compound & symmetry & case & functional & remark & result \\
\hline
gaseous c-C4H2F6 & - & name: 1,1,2,2,3,3-hexafluorocyclobutane & ωB97X-D3(BJ) & - & minimum Hirshfeld charge on a single F atom -0.07 e; most positive Hirshfeld charge on a single F atom -0.06 e; minimum q_Hirshfeld over C atoms not bonded to H 0.11 e; most positive Hirshfeld partial charge on any carbon atom not bound to hydrogen 0.12 e; Hirshfeld group charge of CH2 0.06 e \\
the gas-phase reaction Si(OH)(OtBu)3 + HF → SiF(OH)(OtBu)2 + tBuOH & - & - & ωB97M(2)//PBE0-D3(BJ) & not checked against measurements; the barrier from the reactants' complex may be much higher & one-step activation enthalpy at 298 K relative to the separated reactants 54.4 kJ mol⁻¹ \\
the gas-phase reaction [Sn(OH)2]2 → 2 Sn(OH)2 & - & - & ωB97M-V//PBE0-D3(BJ) & not checked against measurements & dissociation enthalpy (T = 298 K) 157.1 kJ mol⁻¹; Gibbs free energy of reaction at 298 K and 1 bar 105 kJ mol⁻¹; Gibbs free energy of reaction at 500 K and 1 bar 69 kJ mol⁻¹; Gibbs free energy of reaction at 700 K and 1 bar 33 kJ mol⁻¹ \\
complex of W-site vanadium and a neighboring hydrogen adatom in freestanding single-layer 2H-WSe2 & - & - & DFT-HSE06 & the same atoms are lower as another defect; not checked against measurements & complex binding energy (energy released on pairing) for neutral defects 1.46 eV \\
host-network oxygen near the interface of a-InGaZn4O7 covered by a-Al2O3 & - & 5.1 Å into the amorphous Al2O3 from interface 2, total charge +1, reaction: O-H → H on another O, sought towards the channel's middle & HISS + transition-state theory with a kT/h prefactor & one path at one site in one model; the products have a lower arrangement; not checked against measurements & log10 of the backward rate constant in s⁻¹, including ZPE correction, at 125 °C 5.5; log10 of the backward rate constant in s⁻¹, including ZPE correction, at 400 °C 8.8 \\
isolated slab with 10 metal-atom layers built from bulk ferroelectric Pca21 ZrO2 in the (011) orientation & - & polar axis c, bare, faces named by its polarization as cut & r²SCAN+rVV10 & not checked against measurements; the film left that phase as it relaxed, and what it became depends on the search & excess stress per surface in the direction of the 5.27 Å cell edge (positive values tensile) -4.73 N/m; half the slab's total excess 2D stress perpendicular to the 5.27 Å lattice vector (tensile positive) 9.89 N/m; absolute off-diagonal in-plane component of the excess stress tensor per face, with one axis along the 5.27 Å cell edge 0.02 N/m \\
intermetallic Al3Sc & No. 221 & V_Al-V_Sc divacancy & RPBE & not checked against measurements & complex binding energy (energy released on pairing) for Al vacancy and Sc vacancy -0.02 eV \\
O diffusion along the coincidence interface of Rh(111) with O-terminated α-quartz SiO2(0001) & - & matched at 13:4 surface cells, rotated by 13.9°, SiO2 strained by -1.5% and -1.5% & DFT-r2SCAN & this method missed its lab check; an idealized interface & activation energy for migration of interstitial O along [-101] 1.67 eV; activation energy for migration of interstitial O along [1-21] 1.67 eV \\
cubic In2O3 & - & substitutional Rh impurity at the In site, charge 0, on the In site with 6 O at 2.18 Å, atom: O with 1 Rh at 2.08 Å and 3 In at 2.16 to 2.22 Å, 2.1 Å from the defect & HSE06 ΔSCF on r²SCAN geometries & such values missed their lab check & O 1s BE shift vs. pristine crystal -0.01 eV \\
OH/H-terminated Si(100)-(2×1) (one of each per dimer, all OH on the same side of the dimer row) & - & C atom (in a molecule with no bond to the surface; bonded to 3 H and O) of intact adsorbed MeOH, coverage 0.85 per nm² & r²SCAN ΔSCF on r²SCAN+rVV10 geometries & not checked against measurements & C 1s BE shift referenced to C with 3 H and one O as bonded neighbours in methanol vapour -1.64 eV; initial-state part of the C 1s shift (relative to C bonded to 3 H and O in gaseous MeOH) 0.06 eV; final-state (screening) part of the C 1s shift (relative to C bonded to 3 H and O in gaseous MeOH) -1.70 eV \\
C adatom overlayer on Al/Rh-terminated RhAl(110) & - & 1.01 nm² cell & optB88-vdW//rev-vdW-DF2 & not checked against measurements; the surface itself rearranges; at best metastable in rev-vdW-DF2 & ΔE_f per adsorbate at 7.9 nm^-2 vs. CH4(g) and H2(g), mean 3.28 eV; ΔE_f per adsorbate at 10.9 nm^-2 vs. CH4(g) and H2(g), mean 3.43 eV; ΔE_f per adsorbate at 11.9 nm^-2 vs. CH4(g) and H2(g), mean 3.54 eV \\
Si-decorated Σ11 (113)[1-10] STGB of FCC Cu & - & substituting for Cu, 3.14 solute atoms per nm² & DFT-r2SCAN & - & smallest distance between an silicon atom and any copper atom 2.37 angstrom; silicon solute charge by Bader partitioning 0.13 e; additional expansion perpendicular to the boundary plane vs. the clean boundary 0.00 angstrom \\
amorphous SiO2 with 4.1 OH per nm² & - & reaction O-[C3H9Si]* + Ru(EtCp)2 → O-Ru(EtCp)* + [C3H9Si]EtCp (Ru(EtCp)2 = bis(ethylcyclopentadienyl)ruthenium) at a full inhibitor layer of hexamethyldisilazane (bound by SiMe3(NHSiMe3) + H* → SiC3H9* + SiC3H11N; 2.8 per nm²), less one molecule per cell,, 1.45 nm² cell, gas at 10 Pa & transition-state theory on r²SCAN+rVV10 & not checked against measurements; a higher saddle may lie on the way; from a constrained structure, not a true saddle; one patch of a glass that a learned potential made; the slab has a lower form; with estimated vibrations & log10 of the pre-exponential factor for the reaction from the adsorbed state in s⁻¹ at 250 °C 11.1; log10 k_fwd (k_fwd in s⁻¹, adsorbed reactant) at 250 °C -25.3 \\
amorphous 2:1:3 indium-gallium-zinc oxide & - & Zn atom (bonded to 4 O; 3.50 Å from the defect) (the higher in coupling of 2 such) at interstitial H (charge -1; as H on metal; nearest metals In at 1.8 Å, In at 2.5 Å, In at 2.9 Å, In at 3.2 Å and Zn at 3.3 Å) & LAK on r²SCAN geometries & such values missed their lab check; a learned potential made the glass; usually not the lowest form at this charge & ⁶⁷Zn quadrupolar coupling constant C_Q 34.6 MHz \\
HfO2 & Pca21 & vacancy of O next to a vacancy of O, charge +1, spin 1/2, on the O site with 3 Hf at a mean 2.10 Å and the O site with 4 Hf at a mean 2.18 Å, about C1 symmetry, nucleus: O with 3 Hf at 2.05 to 2.13 Å, 3.22 Å from the atom with the most spin & DD-PBE0 on HSE06 geometries & the electron may be partly the host's own & ¹⁷O hyperfine coupling (A_xx + A_yy + A_zz)/3 -7.05 MHz; anisotropic ¹⁷O hyperfine coupling constant b (A∥ = a + 2b) -3.77 MHz; oxygen-17 quadrupole coupling constant (QCC) 1.21 MHz; N↑ − N↓ in the atom's Voronoi cell 0.044 electrons \\
β-Si3N4(0001), surface coverage 6.0 NH2 nm⁻² and 6.0 NH nm⁻² & - & reaction N-HfCl2(NH2)* + NH3 → N-HfCl(NH2)2* + HCl (co-reactant's ligand exchange; following N-H* + HfCl4 → N-HfCl3* + HCl and then N-HfCl3* + NH3 → N-HfCl2(NH2)* + HCl; the grafted Hf is bonded to one N and three NH2 of the surface), 1.50 nm² cell & HSE06-D3(BJ)//r²SCAN+rVV10 & r2SCAN+rVV10 missed its lab check on barriers & E_a from an intermediate 1.22 eV; saddle-point energy relative to the separated reactants 0.53 eV; reverse barrier from the adsorbed products 0.97 eV; overall energy barrier including desorption (largest rise from any state to a later one) 2.06 eV \\
amorphous Al2O3 with 7.2 F per nm² & - & ligand transfer F* + SiCl4 → Cl* + SiFCl3, which hands Cl to a top Al atom (originally bonded to 2 O and 2 F), 1.11 nm² cell & transition-state theory on rev-vdW-DF2//r²SCAN+rVV10 & r2SCAN+rVV10 missed its lab check on barriers; one patch of a glass that a learned potential made; the surface is metastable, as it has a lower form & log10(rate/s⁻¹) per free site, from the gas at 1 Torr and 150 °C -2.4; log10(rate/s⁻¹) per free site, from the gas at 1 Torr and 250 °C -1.7; log10(rate/s⁻¹) per free site, from the gas at 1 Torr and 350 °C -1.3; log10 k_ads→TS (s⁻¹) at 150 °C, adsorbed state as reactant 3.9; log10 k_ads→TS (s⁻¹) at 250 °C, adsorbed state as reactant 5.4; log10 k_ads→TS (s⁻¹) at 350 °C, adsorbed state as reactant 6.4 \\
an SnS-type monolayer of GeS in its polar form & - & doped by two symmetric gates, carriers at 300 K, atoms held fixed & PBEsol with spin-orbit coupling & not checked against measurements; rough if the carriers fill a light pocket & Fermi level position with respect to the VBM for 10×10¹³ holes/cm² -411 meV; Fermi level position with respect to the VBM for 3×10¹³ holes/cm² -142 meV; Fermi level position with respect to the VBM for 1×10¹³ holes/cm² -47 meV; E_F relative to the CBM (n_s = 1×10¹³ cm⁻²) 98 meV; E_F relative to the CBM (n_s = 3×10¹³ cm⁻²) 160 meV \\
the aqueous reaction H2O2 + Ga(OH)2(OGaF2(H2O))(H2O) → GaF2(OOH)(H2O) + Ga(OH)3(H2O) & - & undissociated molecules at 1 mol/L in pure water, no explicit solvent & LC-ωPBE-D3(BJ)/SMD//B3LYP-D4 & checked against only a few measurements & reaction free energy at 25 °C 57.3 kJ mol⁻¹ \\
the reaction cyclo[C(CH2CH3)CH2CH2CH2CH2]* → cyclo[C(CH2CH3)CH2CH2CH2CH]* + H* on Al/Ni-terminated NiAl(110) & - & - & harmonic transition-state theory on r²SCAN+rVV10//rev-vdW-DF2 & the same calculation in rev-vdW-DF2 missed its lab check on barriers & base-10 logarithm of the forward reaction rate constant in s⁻¹ at 200 °C 13.0; base-10 logarithm of the forward reaction rate constant in s⁻¹ at 300 °C 13.1; base-10 logarithm of the forward reaction rate constant in s⁻¹ at 400 °C 13.1; lg(k_rev/s⁻¹) at 300 °C, site-normalised, unit coverages 6.5 \\
amorphous oxide of In and Zn in the atomic ratio 1:3 & - & Zn atom (bonded to 5 O at 2.01 to 2.28 Å), defect-free, quenched sample 4 & DFT-r2SCAN & such values missed their lab check; a learned potential made the glass; the sign means little, as η is near 1 & ⁶⁷Zn quadrupolar coupling constant C_Q -14.2 MHz; asymmetry parameter η of the electric field gradient tensor 0.97 \\
layered hexagonal (held flat) Al0.67Sc0.33N with Be on 12.5% of the cation sites and compensating vacancies on 4.17% of the N sites & - & stress-free, one quasi-random Al26Sc16Be6N46 cell & HSE06 on r²SCAN+rVV10 geometries & not checked against measurements & energy relative to the wurtzite-type (B4) structure 105.6 meV per formula unit \\
Si0.5Ge0.5(100)-2×1 with one H saturating the dangling bond of each dimer atom & - & etch step (*Ge)2(*SiH)GeH + NF2(g) → (*Ge)2(*SiH)Ge• + NHF2(g) (NF2• taking H), 1.22 nm² cell & r²SCAN+rVV10 & one random arrangement of the alloy & zero-point energy term ΔZPE in the reaction barrier from the adsorbed state -0.05 eV; zero-point energy correction to the TS energy with respect to the isolated reactants -0.03 eV; ZPE correction to the reactant adsorption energy 0.02 eV; zero-point energy correction to the reaction energy from separated reactants to separated products 0.16 eV \\
reaction ScF3(g) + e⁻ → ScF2⁺(g) + F(g) + 2e⁻ & - & - & CCSD(T)//ωB97X-D3(BJ) & not checked against measurements & thermochemical threshold at 0 K 13.95 eV \\